Computed values

Within DFT-HSE06, Cu_i–Si_Hf in baddeleyite-type HfO2 is found to have an Eb (Fermi level at the host's own trapped hole's level, energy cost of separating the pair) of 0.68 eV, an Eb (Fermi level in the middle of the gap, energy cost of separating the pair) of 1.08 eV and an Eb (neutral pair from neutral constituents, energy cost of separating the pair) of 1.95 eV.